DFT results

formula & space group & system & theory & remark & result \\
\hline
Al3BN2Sb2 & Pm & - & BEEF-vdW & - & electronic DOS in a window of about ±0.2 eV centered on the Fermi energy 0.248 states/eV per atom \\
HfFeIr$_2$Co$_2$Al$_2$ & #115 & - & MACE-MPA-0 (machine-learned potential) & - & bulk modulus 209 GPa \\
ZrMg$_2$Ga & #139 & - & PBEsol & - & electronic DOS in a window of about ±0.2 eV centered on the Fermi energy 0.992 states/eV per atom; mean Fermi velocity ⟨v$_F$⟩ 3.089 10⁵ m/s \\
Ta$_2$CrFeRu$_2$ & #12 & - & r2SCAN & doubtful & volume 14.5 Å3/atom \\
MgGa$_2$Se$_3$Te & #5 & - & PET-OMat-S (machine-learned potential) & - & ΔE$_f$ -0.70 eV atom⁻¹ \\
Ir$_2$AgRu$_4$ & #44 & - & r2SCAN & - & electronic DOS in a window of about ±0.2 eV centered on the Fermi energy 0.934 states/eV per atom \\
Mg$_2$AlBiO$_6$ & #146 & +1.6% biaxial strain parallel to (0001) & HSE06 & - & volume 10.7 Å3/atom \\
MgLu$_2$S$_3$ & #164 & - & HSE06 & - & electronic DOS in a window of about ±0.2 eV centered on the Fermi energy 0.209 states/eV per atom \\
CaZn2O3 & P3m1 & - & PBEsol & doubtful & static ε$_r$ 9.8 \\
ZrNb4Co & P4/mmm & - & SevenNet-l3i5 (machine-learned potential) & - & lowest ω$_{opt}$(Γ) (< 0 if imaginary) 52.05 cm⁻¹ \\
Lu$_2$ZnSi & #123 & - & PBEsol & doubtful & electronic DOS in a window of about ±0.2 eV centered on the Fermi energy 0.459 states/eV per atom \\
H8TiP2F6 & P-3m1 & - & rev-vdW-DF2 & doubtful & m$_e$* 6.42 m_e \\
FeCo3Al2 & P4/mmm & -0.5% uniaxial strain along [001] & PBEsol+DMFT & - & largest lasting magnetic moment of any d shell in the paramagnetic regime 2.510 μ_B; maximum short-time (τ = 0) d-shell moment 2.739 μ_B \\
Y$_6$NbSe$_{12}$ & #148 & -3% biaxial strain parallel to (0001) & PBEsol & - & electronic DOS in a window of about ±0.4 eV centered on the Fermi energy 0.380 states/eV per atom; total energy per atom referenced to zero strain 14.80 meV/atom; ⟨σ$_∥$⟩ (tension positive) -3.124 GPa \\
Ti4TaC5 & I4/m & - & HSE06 & - & second-order elastic constant C$_{33}$ 601.2 GPa; second-order elastic constant C$_{44}$ 219.9 GPa; VRH Poisson's ratio 0.196; polycrystalline longitudinal sound velocity 9.162 km s⁻¹; aggregate shear-wave velocity V$_S$ 5.634 km s⁻¹; Θ$_D$ (elastic) 853.6 K \\
PdSBr & C2/m & +1.5% biaxial strain in the (001) plane & r²SCAN+rVV10 & - & a 13.10 Å; unit cell dimension b 3.488 Å; c lattice constant 7.158 Å; ρ$_{calc}$ 5.206 g/cm3; ⟨d$_{NN}$⟩ 2.299 Å; shortest Br nearest-neighbour distance 2.505 Å \\